r2SCAN+rVV10 gives a C atom (in C5H8O2; bonded to 2 C and O) of reacted acetylacetone (enol) (turned into C6H11O2 (with CH3 from the slab, on Si)) on amorphous SiO2 slab with 2.1 –OSiMe3/nm² and 2.1 OH/nm² on its surface (surface coverage 0.69 nm⁻²) (remark: one small patch, and a learned potential made the glass; the surface is metastable, as it has a lower form; other products may be lower) a shortest bond length C-C of 1.34 Å, a longest bond length C-C of 1.49 Å, a bond length C-O of 1.36 Å and a height above the adsorbate-free surface's top heavy atom of 2.0 Å. r2SCAN+rVV10 gives a surface C atom (bonded to 3 C, and to C of the adsorbate; level with the adsorbate-free surface's top heavy atom) beside reacted acetic acid (split into C2H3O2 (on C) and H (on C)) on bare (100) face of diamond, reconstructed 2×1 with symmetric dimers (surface coverage 0.99 nm⁻²) (remark: other products may be lower) a shortest bond length C-C of 1.49 Å, a longest bond length C-C of 1.56 Å and a bond length C-C (to the adsorbate) of 1.54 Å. r2SCAN+rVV10 predicts that a C atom (in C11H10Co2O5; bonded to 2 C and 2 Co) of the adsorbed product of the step CCTBA → CO* + C11H10Co2O5* (CCTBA dissociates at its Co-C bond) on pristine Ir(111) (surface coverage 0.98 nm⁻²) (remark: the product may have lower forms) has a shortest bond length C-C of 1.33 Å, a longest bond length C-C of 1.51 Å, a bond length C-Co of 1.99 Å and a height above the adsorbate-free surface's top heavy atom of 3.9 Å. r2SCAN+rVV10 predicts that a C atom (bonded to 2 C and F; one of 2 alike) of intact adsorbed hexafluorobutadiene on clean m-HfO2(-111) (surface coverage 0.76 nm⁻²) (remark: at best metastable, as a reacted form is lower) has a shortest bond length C-C of 1.34 Å, a longest bond length C-C of 1.49 Å, a bond length C-F of 1.36 Å and a height above the adsorbate-free surface's top heavy atom of 1.5 Å.